TiCrIr2B2 (P-62m) by r²SCAN -> magnetization M 0.1 Bohr magnetons per atom; vs measured: TiCrIr2B2 (phase not stated): saturation moment per atom = 0.0083 μB (2 K, at 5 T)
LiNiSn (Cmcm) by r²SCAN -> magnetization M 0.0 Bohr magnetons per atom
ZnSn2Cl6 (P21/c) by r²SCAN+rVV10 -> magnetization M 0.0 Bohr magnetons per atom
KLu2PS2 (R-3m) by r²SCAN+rVV10 -> magnetization M 0.0 Bohr magnetons per atom